We ran r2SCAN on a neutral indium vacancy defect (VIn) in rhombohedral Ni3In2Se2 in #166 (site 3a at 0 0 0, In-rich) and found that its unrelaxed formation energy is 1.71 eV.

We ran r2SCAN with HSE06 band edges on cadmium-site indium (InCd) in orthorhombic Cd2BeO3 in #36 (remark: further charges may be stable) and found that its transition level above valence band (+1/0) is 2.12 eV and its transition level below conduction band (+1/0) is 0.03 eV.

We ran HSE06 on Ca on Al's site next to O on N's site in wurtzite AlN in P63mc and found that its transition level above valence band (+1/0) is 0.52 eV and its transition level below conduction band (+1/0) is 5.08 eV.

We ran DD-RSH-CAM on O vacancy in CaTe2O5 in P21/c (site 4e at 0.48 0.61 0.09) (remark: further charges may be stable) and found that its transition level above valence band (+2/0) is 3.24 eV and its transition level below conduction band (+2/0) is 2.95 eV.